Computed values

[r²SCAN] ZnO doped to 10^20.7 cm⁻³ with lithium, grown at 400 °C in 10^0 bar of hydrogen with the anion chemical potential a fraction 0.98 of the way from the anion-poor to the anion-rich limit, and subsequently annealed at 400 °C (remark: hydrogen from H2 or its compound with the anion, whichever gives it the lower chemical potential): Fermi level at 300 K = 0.0188 eV, log10 of the solubility per cm³ = 19.80, supersaturation = 0.185 eV
[r²SCAN] cubic AlN, doped with 10^15.5 cm⁻³ Mg, grown at 1300 °C with anion share 1: Fermi level at 300 K = 0.321 eV, log10 of the solubility per cm³ = 18.80, supersaturation = -1.91 eV
[HSE (33% exact exchange) defect energies in mass-action equations] GeO2 doped to 10^15 cm⁻³ with gallium, grown at 800 °C in 10^−0.3 bar of hydrogen with the anion chemical potential a fraction 1 of the way from the anion-poor to the anion-rich limit, and subsequently annealed at 430 °C (remark: hydrogen from H2 or its compound with the anion, whichever gives it the lower chemical potential): Fermi level at 300 K = 0.780 eV, log10 of the compensating charge per cm³ = 14.96, log10 of the solubility per cm³ = 18.24, supersaturation = -1.36 eV
[r²SCAN] GaN, doped with 10^18 cm⁻³ Mg, grown at 700 °C with anion share 1: Fermi level at 300 K = 0.171 eV, acceptor level = 0.218 eV